DFT results

hydroxylated monoclinic ZrO$_{2}$($\bar{1}$11) surface (4.5 bridging OH/nm²), N atom (bonded to 2 H and N, and to Zr of the surface) of intact adsorbed N2H4, at a coverage of 0.75/nm²
functional: PBEsol ΔSCF on r2SCAN+rVV10 geometries
remark: not checked against measurements
N 1s core-level shift with respect to N bound to 2 H and another N in gaseous N$_{2}$H$_{4}$: -0.52 eV

epitaxial Al$_{0.25}$Ga$_{0.75}$N constrained to the in-plane lattice of its GaN(0001) substrate, N atom (bonded to 1 Al at 1.90 Å and 3 Ga at 1.94 to 1.98 Å; 3.2 Å from the defect's centre; 6.0 Å into the Al0.25Ga0.75N from the interface at the Ga face (0001) of GaN) at an N vacancy (charge +1; 6.1 Å into the Al0.25Ga0.75N from the interface at the Ga face (0001) of GaN) in a stack
functional: PBEsol ΔSCF on HSE06 geometries
remark: atoms' shifts narrowly missed their lab check; one small model of the interface; the alloy is an ordered stand-in
ΔE$_{B}$(N 1s) relative to the same atom in the defect-free system: 0.36 eV
initial-state N 1s binding energy shift relative to the same atom in the defect-free structure: 0.48 eV
final-state contribution to the N 1s core-level shift relative to the same atom without the defect: -0.12 eV

adsorbate-free Ir(111), N atom (in C8H20N2Si; bonded to 2 C and Si, and to Ir of the surface) of reacted SiH2(NEt2)2 (split into C8H20N2Si (on Ir) and 2 × H (on Ir)), at a coverage of 0.63/nm²
functional: RPBE ΔSCF on r2SCAN+rVV10 geometries
remark: not checked against measurements; other products may be lower
core-level N 1s binding-energy shift (relative to N bonded to 2 C and Si in gaseous SiH2(NEt2)2, after adding the adsorbate-free surface's work function): 0.70 eV

wurtzite aluminum nitride in P6$_{3}$mc, No. 186, zirconium–scandium complex (ZrAl–ScAl), charge +1, atom: N with 2 Al at 1.88 to 1.89 Å, 1 Zr at 2.03 Å and 1 Sc at 2.10 Å, 2.0 Å from the defect
functional: r2SCAN ΔSCF
remark: such values missed their lab check
N 1s core-level shift (CLS) referenced to the ideal bulk crystal: 0.38 eV
initial-state term of ΔE$_{B}$(N 1s) (defective minus perfect crystal): 0.75 eV
final-state term of the N 1s CLS (referenced to the defect-free bulk): -0.37 eV

β-Si3N4(0001) with 6.0 F and 6.0 NH per nm², N atom (in C6H18N3Zr; bonded to 2 C and Zr; one of 3 alike) of reacted Zr(NMe2)4 (split into C6H18FN3Zr (with F from the slab, with no bond to the surface) and C2H6N (on Si)), coverage 0.67 per nm²
functional: r2SCAN ΔSCF on r2SCAN+rVV10 geometries
remark: not checked against measurements; other products may be lower
N 1s binding energy shift with respect to N bound to 2 C and one Zr in gas-phase TDMAZr: 0.43 eV
initial-state term of the N 1s BE shift against N bonded to 2 C and Zr in tetrakis(dimethylamido)zirconium(IV) vapour: 1.06 eV
ΔBE_FS(N 1s) vs. N bonded to 2 C and Zr in gas-phase Zr(N(CH3)2)4: -0.63 eV

clean m-HfO$_{2}$(001), N atom (bonded to H and 2 C, and to Hf of the surface) of intact adsorbed HNMe2, at a coverage of 0.95/nm²
functional: HSE06 ΔSCF on r2SCAN+rVV10 geometries
remark: not checked against measurements; the surface is metastable, as it has a lower form
N 1s XPS binding-energy shift relative to N bonded to H and 2 C in HNMe2 vapour: 1.08 eV

h-boron nitride, hydrogen–silicon complex (H$_{\mathrm{i}}$–Si$_{\mathrm{B}}$), at the measured lattice, charge 0, atom: N with 3 B at 1.45 to 1.46 Å, 2.9 Å from the defect
functional: HSE06 ΔSCF on r2SCAN geometries
remark: such values missed their lab check
N 1s core-level shift (CLS) referenced to the ideal bulk crystal: 0.12 eV

(101) face of alpha-cristobalite SiO$_{2}$ carrying 4.9 hydroxyls per square nanometre as single silanols, N atom (in C8H23N4Ta; bonded to 2 C and Ta; accepting an H bond from O; one of 3 alike) of the adsorbed product of the step O-Ta(NMe2)4* + H → O-Ta(NMe2)3(NMeCH2)* + H2 (earlier: Ta(NMe2)5 binds at O-H and loses NMe2 as HNMe2), at a coverage of 0.61/nm²
functional: PBEsol ΔSCF on r2SCAN+rVV10 geometries
remark: not checked against measurements; the product may have lower forms
core-level N 1s binding-energy shift relative to N bonded to 2 C and Ta in gaseous Ta(NMe2)5, a mean over 5 such atoms: 0.63 eV

wurtzite GaN in P63mc, Li on Ga's site next to Sn on Ga's site, charge -1, atom: N with 2 Ga at 1.90 Å, 1 Sn at 1.99 Å and 1 Li at 2.05 Å, 2.0 Å from the defect
functional: HSE06 ΔSCF on r2SCAN geometries
remark: such values missed their lab check
N 1s core-level shift (CLS) referenced to the ideal bulk crystal: -0.89 eV

Ru(0001) surface with a 1/4 ML p(2×2) oxygen adlayer in hcp hollow sites, N atom (bonded to 2 H and C, and to Ru of the surface) of intact adsorbed MeNH2, at a coverage of 0.99/nm²
functional: PBEsol ΔSCF on r2SCAN+rVV10 geometries
remark: not checked against measurements
core-level N 1s binding-energy shift (relative to N bonded to 2 H and C in gaseous MeNH2, after adding the adsorbate-free surface's work function): -0.08 eV

GaN(0001)–HfO$_{2}$ interface structure, N atom (bonded to 4 Ga at 1.91 to 2.00 Å; 2.0 Å from the defect's centre; 1.5 Å into the GaN from the interface at the Ga face (0001) of GaN) at a Ga dangling bond (backed by three N) (charge 0; spin moment 1 μB; 0.7 Å into the GaN from the interface at the Ga face (0001) of GaN) in a stack
functional: PBEsol ΔSCF on HSE06 geometries
remark: atoms' shifts narrowly missed their lab check; one small model of the interface; the mean of any spin-split line
N 1s binding energy shift referenced to the average in the interior of defect-free GaN: -0.03 eV

anatase TiO$_{2}$(001) hydroxylated to 4.7 terminal OH groups/nm², N atom (in H3N2; bonded to H and N, and to Ti of the surface; accepting an H bond from O) of the adsorbed product of the step OH* + N2H4 → NHNH2* + H2O, at a coverage of 0.78/nm²
functional: PBEsol ΔSCF on r2SCAN+rVV10 geometries
remark: not checked against measurements; the real surface's full reconstruction is left out; the product may have lower forms
N 1s core-level shift with respect to N bound to 2 H and another N in gaseous N$_{2}$H$_{4}$: -1.19 eV

adsorbate-free Cu(100), N atom (in H8NSi3; bonded to 3 Si, and to Cu of the surface) of reacted trisilylamine (split into H8NSi3 (on Cu) and H (on Cu)), at a coverage of 0.99/nm²
functional: r2SCAN ΔSCF on r2SCAN+rVV10 geometries
remark: not checked against measurements; other products may be lower
shift in N 1s core ionisation energy (binding energy plus adsorbate-free surface work function) relative to nitrogen attached to 3 Si in SiH$_{3}$(NSi$_{2}$H$_{6}$) gas: -1.40 eV
initial-state N 1s binding energy shift (vs. N bound to 3 Si in gaseous SiH$_{3}$(NSi$_{2}$H$_{6}$), work function of the adsorbate-free surface added): 1.32 eV
final-state (FS) term of the N 1s CLS (ref. N bound to 3 Si in SiH$_{3}$(NSi$_{2}$H$_{6}$) gas, adsorbate-free surface WF added): -2.72 eV

SiO$_{2}$/Si$_{3}$N$_{4}$ interface, N atom (bonded to 2 Si at 1.67 to 1.73 Å and 1 Al at 1.85 Å; bonded to the added Al; 2.9 Å into the amorphous Si3N4 from the interface) at a Si dangling bond (backed by three N) with Al in place of the Si (charge -3; spin moment 1 μB; 2.1 Å into the amorphous Si3N4 from the interface) in a stack
functional: PBEsol ΔSCF on HSE06 geometries
remark: atoms' shifts narrowly missed their lab check; one small model of the interface; the mean of any spin-split line
N 1s XPS peak shift toward higher binding energy from the average position inside the amorphous Si$_{3}$N$_{4}$ before the defect is introduced: -2.66 eV

Si$_{3}$N$_{4}$/GaN stack with interfaces on the polar GaN faces, N atom (bonded to 4 Ga at 1.93 to 1.98 Å; 3.1 Å from the defect's centre; 6.0 Å into the GaN from the interface at the N face (000-1) of GaN) at an N vacancy (charge +1; 6.0 Å into the GaN from the interface at the N face (000-1) of GaN) in a stack
functional: PBEsol ΔSCF on HSE06 geometries
remark: atoms' shifts narrowly missed their lab check; one small model of the interface
N 1s binding energy shift referenced to the average in the interior of defect-free GaN: 0.45 eV
initial-state part of ΔE$_{B}$(N 1s) w.r.t. the mean E$_{B}$ of interior sites in GaN with the defect absent: 0.52 eV
N 1s core-level shift due to final-state screening, measured from the interior average of the GaN with the defect absent: -0.07 eV

clean, distorted cubic TaN(100) surface, N atom (bonded to 2 C and Zr, and to Ta of the surface; N-C 1.47 to 1.48 Å, N-Zr 2.33 Å, N-surface Ta 2.33 Å; one of 2 alike) of intact adsorbed Zr(NEtMe)4, at a coverage of 0.65/nm²
functional: RPBE ΔSCF on r2SCAN+rVV10 geometries
remark: not checked against measurements; the thin slab distorts; the surface is metastable, as it has a lower form; the slab is probably too thin, so it may be 0.4 eV off; the hole is probably overscreened in this small cell
core-level N 1s binding-energy shift (relative to N bonded to 2 C and Zr in gaseous Zr(NEtMe)4, after adding the adsorbate-free surface's work function): -0.38 eV

hydroxylated wurtzite ZnO(0001) (5.6 bridging OH/nm²), N atom (bonded to 2 C, and to Zn of the surface) of intact adsorbed pyridine, at a coverage of 0.92/nm²
functional: PBEsol ΔSCF on r2SCAN+rVV10 geometries
remark: not checked against measurements; the slab has an unscreened polarization field; a bond of the surface opens; less sure, as electrons probably drifted into a level that the hole pulls down
core-level N 1s binding-energy shift relative to N bonded to 2 C in gaseous pyridine: -1.04 eV

Ge(100)-(2×1):H,OH with one of each on every dimer and all OH along the same edge of the row, N atom (in C6H18N3Zr; bonded to 2 C and Zr; one of 3 alike) of the adsorbed product of the step O-H* + Zr(NMe2)4 → O-Zr(NMe2)3* + HNMe2, at a coverage of 0.78/nm²
functional: HSE06 ΔSCF on r2SCAN+rVV10 geometries
remark: not checked against measurements; the product may have lower forms
N 1s binding energy shift with respect to N bound to 2 C and one Zr in gas-phase TDMAZr: -0.26 eV

amorphous InGaZnO$_{4}$ with 6.9 OH groups/nm², N atom (in C4H13N2OSn; bonded to 2 C and Sn) of the adsorbed product of the step O-Sn(NMe2)3* + H2O → O-Sn(NMe2)2(OH)* + HNMe2 (earlier: Sn(NMe2)4 binds at O-H and loses NMe2 as HNMe2), at a coverage of 0.86/nm²
functional: PBEsol ΔSCF on r2SCAN+rVV10 geometries
remark: not checked against measurements; one small patch, and a learned potential made the glass; the surface is metastable, as it has a lower form; the product may have lower forms
ΔE$_{B}$(N 1s) vs. gas-phase Sn[N(CH3)2]4 (N bonded to 2 C and Sn): -1.27 eV